Calculated properties

Q: What does SevenNet-0 (machine-learned potential) give for intermetallic Ta11Ru in #71?
A: The V/N is 17.9 Å³ per atom.

Q: What does DFT-r2SCAN give for AuCu3-type YbIn3 (111) (slab thickness = 10.5 Å)?
A: The slab thickness between the outermost nuclei is 8.195 Å.

Task: estimate the optB86b-vdW result for Ge2Sb4STe7 in #8.
Answer: computed highest occupied to lowest unoccupied eigenvalue gap 0.061 eV

Task: estimate the SG4 result for a neutral Ta vacancy (next to 8 W) in Ta4NbW11 in P-4m2 (32-atom cell, from the pure elements) (remark: doubtful: it includes the strain energy of another functional's geometry).
Answer: defect formation energy 4.92 eV

Q: What does r2SCAN+rVV10 give for a neutral iodine vacancy defect (next to 6 Cs) in cesium manganese iodide (Cs3MnI5) in #140 (36 atoms per supercell, pure elements as reference) (remark: doubtful: it includes the strain energy of another functional's geometry)?
A: The defect formation energy is 3.64 eV.

Task: estimate the DFT-HSE06 result for a (100) slab of magnesium mercury zinc selenide (MgHg2Zn2Se5) in #119 (slab thickness = 8.3 Å).
Answer: surface formation energy 0.28 J/m2

Task: estimate the HSEsol result for Cs4TeHI (100) in #107 (slab thickness = 5.6 Å).
Answer: computed direct band gap 2.635 eV

Q: What does HISS give for intermetallic Ba2Sr7 (10-10) in #164 (slab thickness = 11.6 Å)?
A: The electron work function is 2.42 eV.